Si3N4 on the polar faces of Al0.25Ga0.75N, interstitial H (charge +1; 3.9 Å into the Al0.25Ga0.75N from the interface at the metal face (0001) of Al0.25Ga0.75N; nearest its centre are H at 0.0 Å, N at 1.0 Å and Ga at 2.0 Å) in a stack by PBEsol on HSE06 geometries (remark: atoms' shifts narrowly missed their lab check; one small model of the interface) -> defect-induced initial-state N 1s core-level shift for one atom 1.0 Å from the defect center 0.75 eV, defect-induced initial-state Ga 2p core-level shift for one atom 2.0 Å from the defect center 1.37 eV, defect-induced initial-state Ga 2p core-level shift for one atom 2.2 Å from the defect center 0.39 eV, defect-induced initial-state Ga 2p core-level shift for one atom 2.4 Å from the defect center 0.40 eV, defect-induced initial-state N 1s core-level shift for one atom 2.4 Å from the defect center 0.75 eV, defect-induced initial-state Ga 2p core-level shift for one atom 2.6 Å from the defect center 0.47 eV